Task: estimate the r²SCAN result for Pd2SnSb (space group P-6m2).
Answer: electrons per atom (filled shells, Pd 4d) 9.3, band centre from the Fermi level (filled shells, Pd 4d) -3.55 eV, electrons per atom (filled shells, Sn 5s) 1.5, band centre from the Fermi level (filled shells, Sn 5s) -7.53 eV, electrons per atom (filled shells, Sn 5p) 2.5 and band centre from the Fermi level (filled shells, Sn 5p) -3.25 eV

Task: estimate the r²SCAN+U result for AgCu2SiF8 (space group P-1).
Answer: electrons per atom (filled shells, F 2p) 5.7 and band centre from the valence band top (filled shells, F 2p) -6.04 eV

Task: estimate the r²SCAN result for K2LiInMo3O12 (space group P21).
Answer: electrons per atom (filled shells, K 3p) 6.0, band centre from the valence band top (filled shells, K 3p) -10.65 eV, electrons per atom (filled shells, In 5s) 0.5, band centre from the valence band top (filled shells, In 5s) -4.99 eV, electrons per atom (filled shells, In 5p) 0.7 and band centre from the valence band top (filled shells, In 5p) -3.38 eV

Q: What does r²SCAN give for Zr4C2Bi (space group R-3m)?
A: The electrons per atom (filled shells, Bi 6p) is 3.5 and the band centre from the Fermi level (filled shells, Bi 6p) is -3.66 eV.

Task: estimate the r²SCAN+rVV10 result for Tl3SiTe3 (space group P-1).
Answer: electrons per atom (filled shells, Te 5p) 4.3 and band centre from the valence band top (filled shells, Te 5p) -2.12 eV

Task: estimate the r²SCAN result for Pt12Sn3Bi (space group P4/mmm).
Answer: electrons per atom (filled shells, Bi 6s) 1.8, band centre from the Fermi level (filled shells, Bi 6s) -11.72 eV, electrons per atom (filled shells, Bi 6p) 2.9 and band centre from the Fermi level (filled shells, Bi 6p) -5.78 eV

Task: estimate the r²SCAN+U result for Ba2Nd2Fe4O11 (space group Cmmm).
Answer: electrons per atom (filled shells, Ba 5p) 5.9, band centre from the valence band top (filled shells, Ba 5p) -11.30 eV, electrons per atom (filled shells, Nd 5d) 1.2, band centre from the valence band top (filled shells, Nd 5d) -2.98 eV, electrons per atom (filled shells, Fe 3d) 5.7 and band centre from the valence band top (filled shells, Fe 3d) -5.48 eV

Q: What does r²SCAN give for CaNi4Ga8 (space group I4/mmm)?
A: The electrons per atom (filled shells, Ni 3d) is 8.9, the band centre from the Fermi level (filled shells, Ni 3d) is -2.17 eV, the electrons per atom (filled shells, Ga 4s) is 1.1, the band centre from the Fermi level (filled shells, Ga 4s) is -7.04 eV, the electrons per atom (filled shells, Ga 4p) is 2.3 and the band centre from the Fermi level (filled shells, Ga 4p) is -4.27 eV.

Q: What does r²SCAN give for Mg7In2 (space group P-31m)?
A: The electrons per atom (filled shells, In 5s) is 1.6, the band centre from the Fermi level (filled shells, In 5s) is -5.29 eV, the electrons per atom (filled shells, In 5p) is 3.0 and the band centre from the Fermi level (filled shells, In 5p) is -2.91 eV.

Task: estimate the r²SCAN result for Ni3RuPt12 (space group P4/mmm).
Answer: electrons per atom (filled shells, Ni 3d) 8.7, band centre from the Fermi level (filled shells, Ni 3d) -2.00 eV, electrons per atom (filled shells, Ru 4d) 7.1, band centre from the Fermi level (filled shells, Ru 4d) -2.99 eV, electrons per atom (filled shells, Pt 5d) 8.9 and band centre from the Fermi level (filled shells, Pt 5d) -3.65 eV

Q: What does r²SCAN+rVV10 give for BiTeSe (space group C2/m)?
A: The electrons per atom (filled shells, Bi 6s) is 1.9, the band centre from the valence band top (filled shells, Bi 6s) is -10.66 eV, the electrons per atom (filled shells, Bi 6p) is 2.5, the electrons per atom (filled shells, Te 5s) is 1.9, the band centre from the valence band top (filled shells, Te 5s) is -10.98 eV and the electrons per atom (filled shells, Te 5p) is 4.2.

Task: estimate the r²SCAN result for Sr2Ni2Rh (space group Immm).
Answer: electrons per atom (filled shells, Ni 3d) 9.0, band centre from the Fermi level (filled shells, Ni 3d) -1.42 eV, electrons per atom (filled shells, Rh 4d) 8.7 and band centre from the Fermi level (filled shells, Rh 4d) -2.13 eV

Task: estimate the r²SCAN result for Ba6Ag5 (space group Immm).
Answer: electrons per atom (filled shells, Ba 5p) 6.0, band centre from the Fermi level (filled shells, Ba 5p) -14.51 eV, electrons per atom (filled shells, Ag 4d) 9.9 and band centre from the Fermi level (filled shells, Ag 4d) -4.91 eV

Task: estimate the r²SCAN result for TaCo6Ga5 (space group Cmmm).
Answer: electrons per atom (filled shells, Ta 5d) 4.1, band centre from the Fermi level (filled shells, Ta 5d) -3.56 eV, electrons per atom (filled shells, Co 3d) 7.9, band centre from the Fermi level (filled shells, Co 3d) -2.26 eV, electrons per atom (filled shells, Ga 4s) 1.1 and band centre from the Fermi level (filled shells, Ga 4s) -7.92 eV

Task: estimate the r²SCAN result for CaYRhAg (space group P4mm).
Answer: electrons per atom (filled shells, Y 4d) 2.1, band centre from the Fermi level (filled shells, Y 4d) -2.18 eV, electrons per atom (filled shells, Rh 4d) 8.6, band centre from the Fermi level (filled shells, Rh 4d) -2.21 eV, electrons per atom (filled shells, Ag 4d) 9.8 and band centre from the Fermi level (filled shells, Ag 4d) -5.22 eV

Task: estimate the r²SCAN+rVV10 result for lanthanum sesquichloride (La2Cl3) (space group C2/m).
Answer: electrons per atom (filled shells, La 5d) 1.8, band centre from the valence band top (filled shells, La 5d) -2.62 eV, electrons per atom (filled shells, La 4f) 0.1, band centre from the valence band top (filled shells, La 4f) -3.21 eV, electrons per atom (filled shells, Cl 3p) 5.3 and band centre from the valence band top (filled shells, Cl 3p) -5.87 eV

Task: estimate the r²SCAN result for FeNi15Ge4 (space group P4/mmm).
Answer: electrons per atom (filled shells, Ge 4p) 3.1 and band centre from the Fermi level (filled shells, Ge 4p) -4.99 eV

Task: estimate the r²SCAN result for HfNb (space group P4/nmm).
Answer: electrons per atom (filled shells, Hf 5d) 3.0, band centre from the Fermi level (filled shells, Hf 5d) -1.50 eV, electrons per atom (filled shells, Nb 4d) 4.4 and band centre from the Fermi level (filled shells, Nb 4d) -1.67 eV

Task: estimate the r²SCAN result for Ag2Au7Ge2 (space group Immm).
Answer: electrons per atom (filled shells, Ag 4d) 9.9, band centre from the Fermi level (filled shells, Ag 4d) -4.61 eV, electrons per atom (filled shells, Au 5d) 9.7, band centre from the Fermi level (filled shells, Au 5d) -4.66 eV, electrons per atom (filled shells, Ge 4s) 1.7 and band centre from the Fermi level (filled shells, Ge 4s) -8.66 eV

Task: estimate the r²SCAN result for Gd2MoO6 (space group C2/c).
Answer: electrons per atom (filled shells, O 2p) 4.8 and band centre from the valence band top (filled shells, O 2p) -2.70 eV

Q: What does r²SCAN give for Ag2ZnF8 (space group P21/c)?
A: The electrons per atom (filled shells, Ag 4d) is 8.9, the band centre from the valence band top (filled shells, Ag 4d) is -3.05 eV, the electrons per atom (filled shells, Zn 3d) is 9.9, the band centre from the valence band top (filled shells, Zn 3d) is -3.18 eV, the electrons per atom (filled shells, F 2p) is 5.6 and the band centre from the valence band top (filled shells, F 2p) is -2.46 eV.

Task: estimate the r²SCAN+U+rVV10 result for In2TiBr2Cl4 (space group C2/m).
Answer: electrons per atom (filled shells, Cl 3p) 5.4 and band centre from the valence band top (filled shells, Cl 3p) -2.98 eV

Task: estimate the r²SCAN result for Sc3Mn2Ga9 (space group Immm).
Answer: electrons per atom (filled shells, Sc 3d) 1.9, band centre from the Fermi level (filled shells, Sc 3d) -2.03 eV, electrons per atom (filled shells, Mn 3d) 5.7, band centre from the Fermi level (filled shells, Mn 3d) -2.68 eV, electrons per atom (filled shells, Ga 4s) 1.0 and band centre from the Fermi level (filled shells, Ga 4s) -7.38 eV

Task: estimate the r²SCAN+U result for Ac2MnInO6 (space group C2/m).
Answer: electrons per atom (filled shells, Mn 3d) 4.9, band centre from the valence band top (filled shells, Mn 3d) -4.06 eV, electrons per atom (filled shells, In 5s) 0.5, band centre from the valence band top (filled shells, In 5s) -6.47 eV, electrons per atom (filled shells, In 5p) 0.6 and band centre from the valence band top (filled shells, In 5p) -4.59 eV